Calculations on Na6IrO8 (space group P-1) with r²SCAN yield a sizes of spin moments (with spin-orbit coupling, Ir) of 0.71 μB and a net spin moment (with spin-orbit coupling) of 0.89 μB per formula unit.
With r²SCAN, we obtain for CoCrBaP2 (space group I-4m2) a resistivity times mean free path along worst axis of 79.5 ×10⁻¹⁶ Ω m² and a spin polarisation of current of 77 %.
With r²SCAN+rVV10, we obtain for GaRh2Ba2 (space group R-3m) a nearest neighbours (Rh–Ga) of 2.57 Å and a nearest neighbours (Ba–Rh) of 3.06 Å.
With r²SCAN, we obtain for Sc6SeS3 (space group P21/m) a magnetic moment of 0.07 μB/atom.